{"formula": "the reaction Rh(C2H4)2(acac)* → Rh(CH3C(O)CHC(CH2)O)(C2H4)2* + H* on Rh(211) precovered with 1.7 acac per nm²", "case": "1.78 nm² cell, acac: acetylacetonate", "xc": "rev-vdW-DF2", "remark": "this method missed its lab check on clean surfaces' barriers; it binds differently on the clean surface", "change in transition-state energy from the clean surface, with both energies relative to the gas [eV]": 1.64}
{"formula": "step HCOOH* → HCOO* + H* on TMM-precovered Ru(10-15) (2.2 TMM/nm²)", "case": "1.35 nm² cell, tmm: trimethylenemethane", "xc": "r2SCAN+rVV10//rev-vdW-DF2", "remark": "the same calculation in rev-vdW-DF2 missed its lab check on clean surfaces' barriers; the layer has a lower arrangement that the search missed; the barrier may be too high, as the path starts above the reactants' lowest state; counts from the reactant's rearranged layer; the top may be too high, as its layer is in a higher form than the reactant's; the search may have missed a lower arrangement of the layer", "change in transition-state energy from the clean surface, with both energies relative to the gas [eV]": 0.29}